First-principles data

At the PET-OMAD-S (machine-learned potential) level, CsKAgLaCl6 (F-43m, no. 216) (remark: without LO-TO splitting) shows a highest Γ-point phonon frequency of 293 cm-1.
According to r2SCAN+D3(BJ), AlB2N2P (P-6m2) (remark: doubtful: the gap is so narrow that the bands may be inverted) has a hole effective mass (harmonic mean over directions) of 0.090 mₑ.
According to PBE, In4Ga3N6As (R3m) has an atomic volume of 16.2 A^3/atom.
According to LDA+SOC, fcc gold (at 8 GPa) has an electronic density of states near the Fermi level (within about 0.2 eV) of 0.290 states/eV per atom and a ⟨v_F⟩ of 13.09 10⁵ m/s.
At the SevenNet-0 (machine-learned potential) level, Sr2ZrSnO6 (P4mm) (remark: without LO-TO splitting) shows a highest Γ-point phonon frequency of 738 cm-1.
According to r2SCAN, Mg3ZnS4 (P3m1, no. 156) has a m_e* of 0.26 mₑ.
According to r2SCAN, BaGaGeH (P3m1) (+1.5% biaxial strain in the (11-20) plane) (remark: without LO-TO splitting) has a highest Γ-point phonon frequency of 1164 cm-1.
According to SevenNet-l3i5+D3(BJ) (machine-learned potential), LiCd5O3F5 (R3m) (+1% biaxial strain in the (0001) plane) has an E(ε) − E(0) of 1.012 meV per atom and an average in-plane normal stress (+ tensile, − compressive) of 1.058 GPa.
According to GFN1-xTB (tight binding), In3GaN4 (Cm, no. 8) (+2.4% isotropic strain within the (100) plane) has an atomic volume of 16.6 A^3/atom.
According to PBEsol, a sheet of TiSn2Se6 has a vacuum work function of 5.72 eV.
At the MACE-MPA-0+D3(BJ) (machine-learned potential) level, SnSiO4 (F-43m, no. 216) shows an atomic volume of 22.8 A^3/atom.
At the SevenNet-0 (machine-learned potential) level, Nd2MnO4 (I4/mmm) (remark: doubtful: it relaxed to a cell whose proportions differ from the given one's by over 8%) shows a lowest zone-center optical phonon frequency (negative if imaginary) of 90.63 cm-1.
At the GFN1-xTB (tight binding) level, TiMo2NbS8 (P3m1, no. 156) shows an atomic volume of 17.2 A^3/atom.
At the PBE0@PBE level, sodium hexafluorobismuthate (R-3, no. 148) shows a calculated smallest direct gap of 6.057 eV.
According to PBEsol, ilmenite-type sodium metaniobate (R-3, no. 148) (remark: doubtful) has a hole effective mass (harmonic mean over directions) of 2.579 mₑ.
According to PET-OMat-S (machine-learned potential), Ir2NiCuAl4 (Cmmm, no. 65) has an atomic volume of 13.2 A^3/atom.
At the LDA level, MgPbO3 (R3c, no. 161) (remark: doubtful: it includes the strain energy of another functional's geometry) shows a formation energy from the elements of -1.92 eV/atom.
At the LDA level, CdZnHg2Te4 (P-42m, no. 111) shows a lowest zone-center optical phonon frequency (negative if imaginary) of 20.45 cm-1.
At the PBEsol level, Sc2GaAlO6 (R3, no. 146) shows an atomic volume of 10.2 A^3/atom.
According to PBE, Heusler MnNi2Ge (Fm-3m) has an atomic volume of 12.2 A^3/atom.
According to MACE-MPA-0 (machine-learned potential), MgRh4O8 (R3m, no. 160) has a bulk modulus of 114 GPa.
According to PBE, PdNiZn2 (Pmmm) (+3.6% shear strain between [100] and [001]) has a calculated E_gap of 0.00 eV.
According to PBE, Si9Ge3N16 (P1, no. 1) (-1.5% isotropic strain within the (100) plane) has a static dielectric constant of 8.6.
At the LDA level, BaCa2Sn3O9 (P4/mmm, no. 123) shows an atomic volume of 13.1 A^3/atom.